Calculated properties

formula & system & method & remark & O 1s BE shift (after adding the work function of the surface without adsorbates, reference: O attached to W in WOCl4 vapor) [eV] \\
\hline
CoSi2(111) (bare, Si-Co-Si termination) & O atom (in Cl2OW; bonded to W, and to Si and Co of the surface) of reacted WOCl4 (split into Cl2OW (on Co and Si), Cl (on Si) and Cl (on Co and Si)), coverage 0.91 per nm² & RPBE ΔSCF on r2SCAN+rVV10 geometries & not checked against measurements; other products may be lower & -2.81 \\